Calculated properties

| crystal | symmetry | system | functional | remark | result |
|---|---|---|---|---|---|
| polar orthorhombic hafnia | Pca2$_1$ | indium at an interstitial site, in the lowest-energy configuration along its migration path | GGA-PBEsol | depends on the cell's size; not checked against measurements | defect relaxation volume in charge state +3 at E$_F$ = E$_{VBM}$ 22.9 Å³; relaxation volume for q = +3, E$_F$ at the CBM 28.4 Å³ |
| cubic Y2O3 | Ia-3 | Zr on Y's site, in its lowest form at each charge | HSE06 hybrid DFT | not checked against measurements | defect relaxation volume in charge state -1 at E$_F$ = E$_{VBM}$ 0.1 Å³; relaxation volume for q = -1, E$_F$ at the CBM -4.5 Å³; minimum dE_f/dε over defect orientations for biaxial tensile strain in the (001) plane, q = -1, E$_F$ at the VBM -8 meV/%; max. slope of formation energy vs. (001) biaxial tensile strain across orientational variants of the defect, q = -1, E$_F$ = VBM 2 meV/%; strain derivative of the defect formation energy for uniaxial stress along [110] (tensile strain positive), charge state -1, E$_F$ at the VBM, minimum over defect orientations -35 meV/%; max ∂E$_{form}$/∂ε for [110] uniaxial stress, tension positive, maximum taken over orientations, charge state q = -1, ε$_F$ = VBM 37 meV/% |
| alpha-quartz SiO2 | P3221 | Pb on Si's site, in its lowest form at each charge | r2SCAN meta-GGA | not checked against measurements | defect relaxation volume in charge state -1 at E$_F$ = E$_{VBM}$ 28.8 Å³; relaxation volume for q = -1, E$_F$ at the CBM 13.9 Å³ |
| monoclinic zirconium dioxide | P2$_1$/c | substitutional arsenic impurity at the zirconium site, lowest-energy structure taken separately for each charge | HSE06 hybrid DFT | not checked against measurements | defect relaxation volume in charge state +1 at E$_F$ = E$_{VBM}$ -4.1 Å³; relaxation volume for q = +1, E$_F$ at the CBM -4.6 Å³; sensitivity of the defect formation energy to biaxial tensile strain in the (001) plane, charge state +1, electron chemical potential at the VBM 256 meV/%; dE_f/dε (uniaxial stress ∥ [100], tensile ε > 0, q = +1, E$_F$ = E$_{VBM}$) 71 meV/% |
| zinc blende gallium(III) phosphide | - | substitutional oxygen impurity at the phosphorus site, lowest-energy structure taken separately for each charge | r2SCAN meta-GGA | not checked against measurements | relaxation volume in charge state 0 -12.4 Å³; rate of change of formation energy with (001) in-plane biaxial tensile strain at charge 0 78 meV/%; dE_f/dε for uniaxial stress ∥ [110] (ε > 0 in tension, q = 0, min. over orientations) 3 meV/%; highest slope of formation energy vs. tensile strain among defect orientations, uniaxial stress along [110], charge 0 74 meV/% |
| alpha-aluminum oxide | R$\bar{3}$c | gallium at an interstitial site, in the lowest-energy configuration along its migration path | HSE06 hybrid DFT | a rival form or path lies close; not checked against measurements | defect relaxation volume in charge state +3 at E$_F$ = E$_{VBM}$ 15.8 Å³; relaxation volume for q = +3, E$_F$ at the CBM 40.4 Å³ |
| monoclinic gallium(III) oxide | - | substitutional bismuth impurity at the gallium site, lowest-energy structure taken separately for each charge | DD-r2SCAN | not checked against measurements | defect relaxation volume in charge state +1 at E$_F$ = E$_{VBM}$ 13.3 Å³; relaxation volume for q = +1, E$_F$ at the CBM 20.4 Å³ |
| B2 nickel monoaluminide | Pm$\bar{3}$m | substitutional beryllium impurity at the nickel site | GGA-PBEsol | not checked against measurements | Ω$_{rel}$ -0.1 Å³; rate of change of formation energy with (001) in-plane biaxial tensile strain 1 meV/%; strain derivative of the defect formation energy under uniaxial tension along [100] 0 meV/% |
| IGZO | P2/m | fluorine–lithium complex (F$_{\mathrm{i}}$–Li$_{\mathrm{Zn}}$), cations ordered, energetically most favourable configuration at each charge | DD-r2SCAN | not checked against measurements | defect relaxation volume in charge state -1 at E$_F$ = E$_{VBM}$ 6.6 Å³; relaxation volume for q = -1, E$_F$ at the CBM 2.9 Å³ |
| rock-salt ZrN | Fm-3m | Sc on Zr's site | r2SCAN meta-GGA | not checked against measurements | Ω$_{rel}$ -1.4 Å³; rate of change of formation energy with (001) in-plane biaxial tensile strain 37 meV/%; strain derivative of the defect formation energy under uniaxial tension along [100] 15 meV/% |
| diamond cubic silicon | - | vacancy–tin complex (v$_{\mathrm{Si}}$–Sn$_{\mathrm{Si}}$), lowest-energy structure taken separately for each charge | r2SCAN meta-GGA | the spin is unsure | relaxation volume in charge state 0 -10.2 Å³; rate of change of formation energy with (001) in-plane biaxial tensile strain at charge 0 78 meV/%; dE_f/dε for uniaxial stress ∥ [110] (ε > 0 in tension, q = 0, min. over orientations) -26 meV/%; highest slope of formation energy vs. tensile strain among defect orientations, uniaxial stress along [110], charge 0 99 meV/% |
| zinc blende gallium(III) arsenide | - | hydrogen–copper complex (H$_{\mathrm{i}}$–Cu$_{\mathrm{Ga}}$), lowest-energy structure taken separately for each charge | HSE06 hybrid DFT | - | relaxation volume in charge state 0 6.2 Å³; (dE_f/dε_∥)_min over orientations, (001) biaxial strain, tension positive, q = 0 -63 meV/%; max. slope of formation energy vs. (001) biaxial tensile strain across orientational variants of the defect, charge 0 -17 meV/%; dE_f/dε for uniaxial stress ∥ [110] (ε > 0 in tension, q = 0, min. over orientations) -42 meV/%; highest slope of formation energy vs. tensile strain among defect orientations, uniaxial stress along [110], charge 0 17 meV/% |
| theta-tantalum mononitride | P$\bar{6}$m2 | substitutional cadmium impurity at the tantalum site | GGA-PBEsol | not checked against measurements | Ω$_{rel}$ 3.5 Å³; rate of change of formation energy with (001) in-plane biaxial tensile strain -198 meV/%; strain derivative of the defect formation energy under uniaxial tension along [100] -70 meV/% |
| C | Fd-3m | Tc on C's site, in its lowest form at each charge | DD-r2SCAN | - | defect relaxation volume in charge state -1 at E$_F$ = E$_{VBM}$ 13.3 Å³; relaxation volume for q = -1, E$_F$ at the CBM 12.4 Å³; sensitivity of the defect formation energy to biaxial tensile strain in the (001) plane, charge state -1, electron chemical potential at the VBM -696 meV/%; dE_f/dε (uniaxial stress ∥ [110], tensile ε > 0, q = -1, E$_F$ = E$_{VBM}$) -345 meV/% |
| 4H-SiC | P63mc | interstitial H next to interstitial H, in its lowest form at each charge | r2SCAN meta-GGA | not checked against measurements | relaxation volume in charge state 0 4.6 Å³; rate of change of formation energy with (001) in-plane biaxial tensile strain at charge 0 -132 meV/%; slope of defect formation energy vs. axial tensile strain, uniaxial stress in the [100] direction, q = 0 -53 meV/% |
| Al3Sc | Pm-3m | Mo on Sc's site at the coherent twin boundary on (111), a mirror twin | r2SCAN (VASP) | - | ΔV$_{rel}$ at a site remote from the fault plane -10.1 Å³ |